DFT results

With HSE06 on r2SCAN geometries, we obtain for an H on metal at interstitial H (charge -1) in a-InGaZnO₄ (cooling rate 270 K/ps) (remark: such values missed their lab check, which had only other elements; a learned potential made the glass; some sites aren't minima in HSE06; some sites include a lasting rearrangement of the glass; most sites probably have a lower form) a size of the quadrupole coupling C_Q of ²H (mean over the 3 sites where it's bonded to 2 Zn) of 0.052 MHz.